Calculated properties

We ran LAK on r2SCAN+rVV10 geometries on 2H-MoTe2 (P63/mmc) with Sb on 2.08% of the Te sites (5.4×10²⁰ cm⁻³) (bulk layered crystal, periodic array of neutral dopants, at the undoped r2SCAN+rVV10 lattice, no spin-orbit coupling) (remark: the same calculation in HSE06 missed its lab check) and found that its m*_opt along c (rigid-band model of the undoped host at the same hole density) is 1.98 m_e and its optical effective mass perpendicular to the c axis of the undoped host in the rigid-band approximation at the same hole concentration is 0.984 m_e.
We ran LAK on r2SCAN+rVV10 geometries on arsenic-doped γ-InSe, R3m, with As substituting for 2% of the Se atoms (3.4×10²⁰ /cm³) (bulk van der Waals crystal, ordered neutral dopants on the site next to 3 In in the layer's lower half along z, lattice fixed at undoped-host r2SCAN+rVV10 values, 3m site, without spin-orbit coupling) (remark: the same calculation in HSE06 missed its lab check; another form is close in energy, and other methods may prefer it) and found that its m*_opt along c (rigid-band model of the undoped host at the same hole density) is 0.219 m_e and its optical effective mass perpendicular to the c axis of the undoped host in the rigid-band approximation at the same hole concentration is 1.44 m_e.
When antimony-doped 2H-MoTe₂ (P63/mmc) at a doping level of 2.6×10²⁰ atoms/cm³ (1% Te-site substitution) (bulk layered structure, periodically repeated neutral impurities, r2SCAN+rVV10 lattice of the pure host, spin-orbit coupling not included) is calculated with r2SCAN on r2SCAN+rVV10 geometries (remark: the same calculation in HSE06 missed its lab check), the m*_opt along c (rigid-band model of the undoped host at the same hole density) is 1.85 m_e and the optical effective mass perpendicular to the c axis of the undoped host in the rigid-band approximation at the same hole concentration is 1.14 m_e.
We ran TASK on r2SCAN+rVV10 geometries on γ-InSe (R3m) with P on 3.12% of the Se sites (5.3×10²⁰ cm⁻³) (bulk layered crystal, periodic array of neutral dopants, site beside 3 In (in its layer's lower half, along z), at the undoped r2SCAN+rVV10 lattice, site symmetry 3m, no spin-orbit coupling) (remark: the same calculation in HSE06 missed its lab check; another form is close in energy, and other methods may prefer it) and found that its m*_opt along c (rigid-band model of the undoped host at the same hole density) is 0.273 m_e and its optical effective mass perpendicular to the c axis of the undoped host in the rigid-band approximation at the same hole concentration is 1.32 m_e.
When GaAlAs2 (P-4m2) with Be on 3.12% of the Ga sites (3.4×10²⁰ cm⁻³) (ordered alloy, periodic array of neutral dopants, at the undoped r2SCAN lattice, no spin-orbit coupling) is calculated with r2SCAN (remark: the same calculation in HSE06 missed its lab check), the m*_opt along c (rigid-band model of the undoped host at the same hole density) is 0.465 m_e and the optical effective mass perpendicular to the c axis of the undoped host in the rigid-band approximation at the same hole concentration is 0.469 m_e.
When Si-doped InAlP₂ (P-4m2, 1.4×10²¹ cm⁻³, 12.5% of Al sites substituted) (ordered alloy supercell, periodic charge-neutral doping, pristine r2SCAN lattice constants, SOC not included) is calculated with TASK on r2SCAN geometries (remark: the same calculation in HSE06 missed its lab check), the optical effective mass along the c axis (undoped host, rigid bands, same electron concentration) is 0.381 m_e and the optical effective mass for E ⊥ c (pure host, rigid bands, equal electron count) is 0.504 m_e.
We ran HSE06 on r2SCAN geometries on Zn-doped GaAlAs₂ (P-4m2, 1.4×10²¹ cm⁻³, 12.5% of Al sites substituted) (ordered alloy supercell, periodic charge-neutral doping, pristine r2SCAN lattice constants, SOC not included) (remark: this method missed its lab check) and found that its m*_opt along c (rigid-band model of the undoped host at the same hole density) is 0.493 m_e and its optical effective mass perpendicular to the c axis of the undoped host in the rigid-band approximation at the same hole concentration is 0.495 m_e.
When Zn2SnO4 (P4122) with Hf on 6.25% of the Zn sites (1.5×10²¹ cm⁻³) (periodic array of neutral dopants, site beside 6 O, at the undoped r2SCAN lattice, site symmetry 2, no spin-orbit coupling) is calculated with TASK on r2SCAN geometries (remark: the same calculation in HSE06 missed its lab check; another form is close in energy, and other methods may prefer it), the optical effective mass along the c axis (undoped host, rigid bands, same electron concentration) is 0.599 m_e and the optical effective mass for E ⊥ c (pure host, rigid bands, equal electron count) is 0.630 m_e.